DFT results

CrZr2O6 (P-1)
functional: r2SCAN+U+rVV10
volume per atom: 9.6 Å³ per atom

Ti2Co7 intermetallic (Fmmm, No. 69)
functional: DFT-r2SCAN
largest atomic magnetic moment: 1.81 μ_B
net magnetization: 1.02 T
absolute spin polarisation at the Fermi level: 47 %
min(E_non-FM) − EFM: 72 meV per magnetic atom

Nb2CS2 (R-3m)
functional: r2SCAN+D4
magnetic moment: 0.00 Bohr magnetons per atom

copper cadmium aluminum sulfide (CuCdAlS3) (Cm, No. 8), Na-on-Al substitution (Na_{Al})
functional: the study of a defect (r2SCAN, against HSE06's band edges)
mid-gap defect formation energy in the most favourable chemical-potential limit: 0.78 eV